First-principles data

DD-PBE0 on HSE06 geometries gives a platinum–carbon defect pair (Pt_Si–C_i) in Si-I (charge +1, spin 1/2, about Cs symmetry, nucleus: Si with 1 C at 1.84 Å, 3 Si at 2.33 to 2.44 Å and 1 Pt at 2.68 Å, 1.84 Å from the atom with the most spin) a Voronoi atomic spin population ρ of 0.013 electrons.

r2SCAN on HSE06 geometries predicts that F on C's site in 4H-SiC (P63mc) (4H polytype, charge 0, spin 1/2, on the quasi-cubic site of C, about Cs symmetry, nucleus: F with 1 Si at 1.65 Å, part of the defect, 2.27 Å from the atom with the most spin) has a Voronoi atomic spin population ρ of 0.018 electrons.